Within GGA-PBEsol, Ti at the (10-12)[1-210] symmetric tilt grain boundary in hcp Ru (boundary loaded with 1.46 solute atoms per nm²) (remark: the same calculation in r2SCAN missed its lab check) is found to have a segregation energy at the most stable site, relative to the most stable site in bulk Ru (negative = bound) of -0.41 eV.